DFT results

Task: estimate the PBEsol result for a neutral Rh vacancy defect in RhPd₃ (Pm3̄m, #221) (32-atom supercell).
Answer: DOS within ~0.4 eV of E_F 1.711 states/eV per atom

Task: estimate the optB88-vdW result for an Y atom occupying a Hf lattice site in Hf₃Zn₃N (Fd3̄m, #227) (substitution level 1/12) (remark: doubtful: the average over energy may be far from the value at the Fermi level itself, and can even change the other way).
Answer: DOS within ~0.4 eV of E_F 0.585 states/eV per atom

Task: estimate the PBEsol result for an O atom occupying a C lattice site in Sc₅C (R3̄m, #166) (substitution level 1/4).
Answer: DOS within ~0.4 eV of E_F 1.265 states/eV per atom

Task: estimate the r2SCAN result for ScTi3 (P63/mmc).
Answer: DOS within ~0.4 eV of E_F 1.127 states/eV per atom

Q: What does r2SCAN give for a Ga atom occupying an In lattice site in Pd₂InSb (P6̄m2, #187) (substitution level 1/8)?
A: The DOS within ~0.4 eV of E_F is 0.467 states/eV per atom.

Q: What does HSE12s give for a Pt atom occupying an Ir lattice site in SrRu₂IrGa₄ (R3̄m, #166) (substitution level 1/4)?
A: The DOS within ~0.4 eV of E_F is 0.408 states/eV per atom.

Task: estimate the HSE06 result for a Pb atom occupying a Ta lattice site in Ta₂Sn (I4/mmm, #139) (substitution level 1/18).
Answer: DOS within ~0.4 eV of E_F 0.391 states/eV per atom

Q: What does OFR2 give for Pt3Al (Pm-3m)?
A: The DOS within ~0.4 eV of E_F is 0.613 states/eV per atom.

Task: estimate the r2SCAN result for ScCrO₄ (Cmcm, #63).
Answer: DOS within ~0.4 eV of E_F 0.354 states/eV per atom, spin polarization around the Fermi energy 99.97 % and max. atomic spin moment m_s 0.849 μB

Task: estimate the HSE06 result for a neutral Ti vacancy defect (site 1 of 2) in ZrTi₃Pd₁₂ (P4/mmm, #123) (32-atom supercell).
Answer: DOS within ~0.4 eV of E_F 0.225 states/eV per atom

Task: estimate the r2SCAN result for In substituting for Ga in MgAu2Ga (P63/mmc) (1 in 8).
Answer: DOS within ~0.4 eV of E_F 0.205 states/eV per atom

Q: What does rMS-RPBEl give for TiSb₂P₂ (Amm2, #38)?
A: The DOS within ~0.4 eV of E_F is 0.465 states/eV per atom.